DFT results

Crystal & Space group & System & Functional & Remark & Ionization potential [eV] \\
\hline
HfS2 & P63mc & sheet, 1 layer & DFT-LDA & - & 6.40 \\
GaInO3 & R-3 & (0001) surface, 9.4 Å film & DFT-LDA & - & 6.76 \\
platinum diselenide & - & sheet & WC & - & 5.74 \\
BiS2 & C2/m & (001) surface, 4.4 Å film & DFT-LDA & - & 5.55 \\
ordered In$_{0.5}$Ga$_{0.5}$Se & P6$_{3}$mc, hexagonal & sheet, 1 layer & HSE06@PBE & doubtful & 6.31 \\
Ga2TeSe & - & sheet & HSE06 hybrid DFT & doubtful & 5.59 \\
TiSiO4 & Cmmm & (100) surface, 6.2 Å film & DFT (PBEsol) & - & 7.83 \\
Bi3SbSe6 & - & sheet & HSE06@PBE & doubtful & 5.97 \\